First-principles data

1. β-Si₃N₄, Ta on the Si site, charge -1, atom: Ta with 5 N at 1.95 to 2.67 Å, part of the defect: r2SCAN ΔSCF (remark: such values missed their lab check, which had only other elements; the ground state's spin is unsure; the frozen core may make Ta's shifts 10 to 20% too large) Ta 4f XPS chemical shift vs. Ta on the Si site (q = +1) -3.07 eV, initial-state contribution to the Ta 4f core-level shift relative to substitutional Ta on the Si site in charge state +1 -2.85 eV, final-state relaxation contribution to the Ta 4f BE shift (reference: Ta on the Si sublattice at charge +1) -0.22 eV
2. HfZrO4 (Pc), Ta on Hf's site next to interstitial H, polar orthorhombic phase, Hf and Zr in alternate (001) planes, charge 0, atom: Ta with 1 H at 1.78 Å and 7 O at 1.99 to 2.23 Å, part of the defect: r2SCAN ΔSCF (remark: such values missed their lab check, which had only other elements; the frozen core may make Ta's shifts 10 to 20% too large) Ta 4f XPS chemical shift vs. Ta on the Hf site (q = +1) -0.78 eV, initial-state contribution to the Ta 4f core-level shift relative to substitutional Ta on the Hf site in charge state +1 -0.62 eV, final-state relaxation contribution to the Ta 4f BE shift (reference: Ta on the Hf sublattice at charge +1) -0.16 eV